Computed values

## Cu₄As₇TeO₂₄ (space group C2)
DFT (r2SCAN) results
modulus of rigidity (G): 44 GPa
elastic modulus (E): 121 GPa

## CsSc₃Te₄ (space group R3̄m)
DFT (r2SCAN) results
modulus of rigidity (G): 24 GPa
elastic modulus (E): 60 GPa

## Si₃N₄ (space group C2/m)
DFT (r2SCAN) results
modulus of rigidity (G): 105 GPa
elastic modulus (E): 264 GPa
lab value: Si3N4 (P63/m): Young's modulus 317 GPa (ceramic, hot-pressed with MgO additive); Si3N4 (β, P63/m): shear modulus 126 GPa (ceramic, isotropic polycrystal)

## Pt2In3 (space group P-3m1)
r²SCAN+rVV10 results
modulus of rigidity (G): 49 GPa
elastic modulus (E): 131 GPa